Calculated properties

According to r2SCAN+rVV10, Tl2PtBr2Cl4 (space group I4/mmm) has a mean vibrational wavenumber of the Tl sublattice of 35 cm^-1, a mean vibrational wavenumber of the Pt sublattice of 154 cm^-1, a mean vibrational wavenumber of the Br sublattice of 116 cm^-1 and a mean vibrational wavenumber of the Cl sublattice of 182 cm^-1.

At the DFT (r2SCAN) level, Pt$_2$Sc$_2$O$_7$ (space group Fd-3m) shows a mean vibrational wavenumber of the Pt sublattice of 212 cm^-1, a mean vibrational wavenumber of the Sc sublattice of 229 cm^-1 and a mean vibrational wavenumber of the O sublattice of 502 cm^-1.

According to DFT (r2SCAN), Bi(SO$_4$)F (space group C2/m) has a mean vibrational wavenumber of the Bi sublattice of 99 cm^-1, a mean vibrational wavenumber of the S sublattice of 678 cm^-1, a mean vibrational wavenumber of the O sublattice of 479 cm^-1 and a mean vibrational wavenumber of the F sublattice of 262 cm^-1.

According to r2SCAN+U, BiNi$_2$BP$_2$O$_{10}$ (space group P2$_1$/m) has a mean vibrational wavenumber of the Bi sublattice of 106 cm^-1, a mean vibrational wavenumber of the Ni sublattice of 203 cm^-1, a mean vibrational wavenumber of the B sublattice of 824 cm^-1, a mean vibrational wavenumber of the P sublattice of 650 cm^-1 and a mean vibrational wavenumber of the O sublattice of 530 cm^-1.